Simulation summary

gaseous SeO2F, name: fluorodioxoselenium | CCSD(T)//ωB97X-D3(BJ) | adiabatic electron affinity: 4.42 eV
gaseous ZnH(OEt), name: ethoxohydridozinc | B2GP-PLYP-D3(BJ)//ωB97X-D3(BJ) (remark: not checked against measurements; the ion is at best metastable) | adiabatic electron affinity: -0.13 eV | anion vertical detachment energy: 0.80 eV
gaseous B2H6, name: diborane | r²SCAN-D4//ωB97X-D3(BJ) (remark: not checked against measurements; the ion is at best metastable) | adiabatic electron affinity (the anion is rearranged): 0.04 eV | anion vertical detachment energy (the anion is rearranged): 3.13 eV
gaseous PF3, name: phosphorus trifluoride | ωB97M-V//ωB97X-D3(BJ) (remark: not checked against measurements; the ion is at best metastable) | adiabatic electron affinity: -0.36 eV | anion vertical detachment energy: 2.29 eV
gaseous SiMe2Cl, name: chlorodimethylsilicon | r²SCAN-D4//ωB97X-D3(BJ) (remark: this method's mean absolute error is over its lab check's limit) | adiabatic electron affinity: 1.31 eV
gaseous BFBr2, name: dibromofluoroborane | ωB97M-V//ωB97X-D3(BJ) (remark: not checked against measurements) | adiabatic electron affinity: 0.41 eV | anion vertical detachment energy: 1.84 eV
gaseous CH2FCN, name: fluoroacetonitrile | r²SCAN-D4//ωB97X-D3(BJ) (remark: not checked against measurements) | adiabatic electron affinity (the anion is much stretched): 0.40 eV | anion vertical detachment energy (the anion is much stretched): 2.88 eV
gaseous SiCpH3, name: (cyclopentadienyl)silane | r²SCAN-D4//ωB97X-D3(BJ) (remark: not checked against measurements; the ion is at best metastable) | adiabatic electron affinity: -0.34 eV | anion vertical detachment energy: 1.55 eV
gaseous SnH3(iPr), name: trihydrido(isopropyl)tin | r²SCAN-D4//ωB97X-D3(BJ) (remark: not checked against measurements; the ion is at best metastable) | adiabatic electron affinity: -0.33 eV | anion vertical detachment energy: 1.07 eV
gaseous OsH, name: osmium monohydride | CCSD(T)//ωB97X-D3(BJ) (remark: not checked against measurements; a ground state's spin is unsure; spin-contaminated) | adiabatic electron affinity: 0.97 eV | anion vertical detachment energy: 0.97 eV
gaseous LiH, name: lithium hydride | B2GP-PLYP-D3(BJ)//ωB97X-D3(BJ) (remark: more diffuse functions might bind the anion more) | adiabatic electron affinity: 0.30 eV
gaseous GaS, name: gallium monosulfide | r²SCAN-D4//ωB97X-D3(BJ) (remark: this method's mean absolute error is over its lab check's limit) | adiabatic electron affinity: 2.66 eV
gaseous CF3OCF3, name: bis(trifluoromethyl) ether | ωB97M-V//ωB97X-D3(BJ) (remark: not checked against measurements) | adiabatic electron affinity (the anion is in loosely held pieces): 0.17 eV
gaseous Al(O2CH), name: (formato)aluminium | CCSD(T)//ωB97X-D3(BJ) (remark: not checked against measurements; the ion is at best metastable) | adiabatic electron affinity (the anion is rearranged): 0.11 eV | anion vertical detachment energy (the anion is rearranged): 0.53 eV
gaseous SOCl, name: chlorooxosulfur | B2GP-PLYP-D3(BJ)//ωB97X-D3(BJ) (remark: a ground state's spin is unsure) | adiabatic electron affinity: 1.90 eV
gaseous ZnH(NHtBu), name: (tert-butylamido)hydridozinc | ωB97M-V//ωB97X-D3(BJ) (remark: not checked against measurements; the ion is at best metastable) | adiabatic electron affinity: -0.33 eV | anion vertical detachment energy: 0.46 eV
gaseous BMe(AsH3), name: (arsine)(methyl)boron | PBE0-D3(BJ)//ωB97X-D3(BJ) (remark: not checked against measurements; a ground state's spin is unsure; the ion is at best metastable) | adiabatic electron affinity: 0.40 eV
gaseous SiEt2, name: diethylsilicon | CCSD(T)//ωB97X-D3(BJ) | adiabatic electron affinity: 0.56 eV
gaseous TiF3(NCMe), name: (acetonitrile)trifluorotitanium | ωB97M-V//ωB97X-D3(BJ) (remark: not checked against measurements; a ground state's spin is unsure; spin-contaminated) | adiabatic electron affinity: 0.84 eV
gaseous Ir(acac)3, name: tris(acetylacetonato)iridium | ωB97M-V//ωB97X-D3(BJ) (remark: not checked against measurements; the ion is at best metastable) | adiabatic electron affinity: -0.08 eV | anion vertical detachment energy: 0.21 eV
gaseous SeOF2, name: difluorooxoselenium | B2GP-PLYP-D3(BJ)//ωB97X-D3(BJ) | adiabatic electron affinity: 1.99 eV
gaseous PtI2, name: platinum diiodide | PBE0-D3(BJ)//ωB97X-D3(BJ) (remark: not checked against measurements) | adiabatic electron affinity: 3.44 eV
gaseous SnMe3(NHtBu), name: (tert-butylamido)trimethyltin | PBE0-D3(BJ)//ωB97X-D3(BJ) (remark: not checked against measurements; the ion is at best metastable) | adiabatic electron affinity: -0.50 eV | anion vertical detachment energy: 0.89 eV
gaseous Li(allyl), name: (allyl)lithium | PBE0-D3(BJ)//ωB97X-D3(BJ) (remark: not checked against measurements; more diffuse functions might bind the anion more) | adiabatic electron affinity: 0.27 eV | anion vertical detachment energy: 0.29 eV
gaseous C5H9 (SMILES [CH]1CCCC1) | ωB97M-V//ωB97X-D3(BJ) (remark: not checked against measurements; the ion is at best metastable) | adiabatic electron affinity: -0.20 eV
gaseous HOSFO | ωB97M-V//ωB97X-D3(BJ) (remark: not checked against measurements) | adiabatic electron affinity (the anion is in loosely held pieces): 2.05 eV
gaseous FeCp2, name: bis(cyclopentadienyl)iron | PBE0-D3(BJ)//ωB97X-D3(BJ) (remark: not checked against measurements; the ion is at best metastable) | adiabatic electron affinity: 0.01 eV | anion vertical detachment energy: 0.59 eV
gaseous SnH(CO), name: carbonylhydridotin | ωB97M-V//ωB97X-D3(BJ) (remark: not checked against measurements) | adiabatic electron affinity: 1.13 eV
gaseous CrH, name: chromium monohydride | r²SCAN-D4//ωB97X-D3(BJ) (remark: not checked against measurements; a ground state's spin is unsure) | adiabatic electron affinity: 0.37 eV | anion vertical detachment energy: 0.39 eV
gaseous Si(iPr)Cl3, name: trichloro(isopropyl)silane | ωB97M-V//ωB97X-D3(BJ) | adiabatic electron affinity: 0.25 eV
gaseous InMe(CH2tBu), name: methyl(neopentyl)indium | ωB97M-V//ωB97X-D3(BJ) (remark: not checked against measurements) | adiabatic electron affinity: 1.33 eV
gaseous AlCpH2, name: (cyclopentadienyl)dihydridoaluminium | ωB97M-V//ωB97X-D3(BJ) (remark: not checked against measurements; the ion is at best metastable) | adiabatic electron affinity (the anion is rearranged): 0.00 eV | anion vertical detachment energy (the anion is rearranged): 1.13 eV